DFT results

PBEsol ΔSCF on r2SCAN+rVV10 geometries gives a Cl atom (bonded to 3 Mo of the surface; one of 4 alike) of reacted Si2Cl6 (split into 2 × ClSi (on Mo) and 4 × Cl (on Mo)) on bare Mo(110) (coverage 0.89 per nm²) (remark: not checked against measurements; other products may be lower) a BE(Cl 2p3/2) + Φ(adsorbate-free surface) − BE(Cl 2p3/2, Cl bonded to Si in Si2Cl6 gas) of -2.34 eV.

HSE06 ΔSCF on r2SCAN+rVV10 geometries gives a Cl atom (bonded to Mo, and to Si of the surface) of intact adsorbed MoOCl4 on dehydrated amorphous SiO2 with strained, exposed Si sites and 1.4 free OH/nm² (coverage 0.69 per nm²) (remark: not checked against measurements; one small patch, and a learned potential made the glass; the surface is metastable, as it has a lower form; at best metastable, as a reacted form is lower) a Cl 2p3/2 XPS chemical shift referenced to the Cl atom bonded to Mo in the free MoOCl4 molecule of 0.50 eV.

HSE06 ΔSCF on r2SCAN+rVV10 geometries gives a Cl atom (bonded to Si; accepting 2 H bonds from O; one of 2 alike) of intact adsorbed SiCl4 on hydroxylated MgO(111) surface with 13.1 bridging OH groups per nm² (coverage 1.09 per nm²) (remark: not checked against measurements; a bond of the surface opens) a Cl 2p3/2 XPS chemical shift referenced to the Cl atom bonded to Si in the free SiCl4 molecule of -5.35 eV.

r2SCAN ΔSCF on r2SCAN+rVV10 geometries gives a Cl atom (bonded to Si, and to Cu of the surface) of intact adsorbed SiMe3Cl on pristine Cu(111) (coverage 1.14 per nm²) (remark: not checked against measurements; the hole is probably overscreened in this small cell) a core-level Cl 2p3/2 binding-energy shift (relative to Cl bonded to Si in gaseous SiMe3Cl, after adding the adsorbate-free surface's work function) of -0.78 eV and a final-state (screening) part of the Cl 2p3/2 shift (relative to Cl bonded to Si in gaseous SiMe3Cl, after adding the adsorbate-free surface's work function) of -2.25 eV.

PBEsol ΔSCF on r2SCAN+rVV10 geometries predicts that a Cl atom (in Cl3Hf; bonded to Hf; accepting an H bond from N; one of 3 alike) of the adsorbed product of the step N-H* + HfCl4 → N-HfCl3* + HCl on θ-TaN(0001), with a full layer of NH in the places of the next N (coverage 1.12 per nm²) (remark: not checked against measurements; an idealized termination; the slab is probably too thin, so it may be 0.4 eV off; the product may have lower forms) has a BE(Cl 2p3/2) + Φ(adsorbate-free surface) − BE(Cl 2p3/2, Cl bonded to Hf in HfCl4 gas) of -5.17 eV.

RPBE ΔSCF on r2SCAN+rVV10 geometries gives a Cl atom (bonded to Si of the surface; Cl-surface Si 2.18 Å) of reacted GeCl4 (split into Cl3Ge (on Ni and Si) and Cl (on Si)) on bare Pnma-NiSi(010) (shortest cell edge along b) (coverage 0.89 per nm²) (remark: not checked against measurements; the thin slab distorts; the surface is metastable, as it has a lower form; other products may be lower) a BE(Cl 2p3/2) + Φ(adsorbate-free surface) − BE(Cl 2p3/2, Cl bonded to Ge in GeCl4 gas) of -2.84 eV.

r2SCAN ΔSCF on r2SCAN+rVV10 geometries predicts that a Cl atom (in CH3Cl2Si; bonded to Si, and to Ru of the surface; one of 2 alike) of reacted SiMeCl3 (split into CH3Cl2Si (on Ru) and Cl (on Ru)) on bare Ru(0001) (coverage 0.99 per nm²) (remark: not checked against measurements; other products may be lower) has a core-level Cl 2p3/2 binding-energy shift (relative to Cl bonded to Si in gaseous SiMeCl3, after adding the adsorbate-free surface's work function) of -2.11 eV, an initial-state part of the Cl 2p3/2 shift (relative to Cl bonded to Si in gaseous SiMeCl3, after adding the adsorbate-free surface's work function) of 0.81 eV and a final-state (screening) part of the Cl 2p3/2 shift (relative to Cl bonded to Si in gaseous SiMeCl3, after adding the adsorbate-free surface's work function) of -2.92 eV.

r2SCAN ΔSCF on r2SCAN+rVV10 geometries predicts that a Cl atom (bonded to Hf of the surface; accepting an H bond from O) of reacted Si2Cl6 (split into Cl5Si2 (on Hf and O) and Cl (on Hf)) on hydroxylated monoclinic HfO2 (-111) facet with 2.3 terminal OH and 2.3 μ-OH groups per nm² (coverage 0.76 per nm²) (remark: not checked against measurements; other products may be lower) has a Cl 2p3/2 XPS chemical shift referenced to the Cl atom bonded to Si in the free Si2Cl6 molecule of -3.73 eV, an initial-state component of the Cl 2p3/2 binding energy shift with respect to Cl bound to Si in gaseous Si2Cl6 of -2.34 eV and a final-state term of ΔBE(Cl 2p3/2) vs. gas-phase Si2Cl6 (reference Cl bonded to Si) of -1.39 eV.